Crystal; Symmetry; System; Theory; Remark; E_form [eV]
Hf3Ta2C5; C2/m, #12; neutral vacancy on the carbon sublattice (site 2 of 3), 30-atom supercell, elemental reference states; DFT-LDA; doubtful: it includes the strain energy of another functional's geometry; 0.91
Sc4Pd2CuIn; R-3m, #166; neutral indium-on-palladium antisite, 32-atom supercell, elemental reference states; r²SCAN; -; 0.86